Calculated properties

Crystal	Space group	System	Functional	Migration barrier for F by vacancies along the easiest path, by HSE06 [eV]
MnF2	Pbca	ion: F, by: vacancy, directions: 1	a search for hops corrected in HSE06 (with a learned potential, which alone relaxed some or all structures)	0.09
Sr2NiF6	P-3, no. 147	ion: F, by: vacancy, directions: 1	a search for hops corrected in HSE06 (with a learned potential, which alone relaxed some or all structures)	0.11